Simulation summary

WSSe (P3m1), ultrathin sheet, 4-layer-thick film; PBE+SOC (remark: doubtful); workfunction: 3.41 eV